According to AMSET, without screening, in r2SCAN with spin-orbit coupling, Sb<sub>2</sub>Zn [P4<sub>1</sub>2<sub>1</sub>2, No. 92] (temperature: 600, carriers: electrons, doping: 19) has a Seebeck coefficient with 10¹⁹ electrons per cm³ at 600 K by AMSET of -473 μV/K.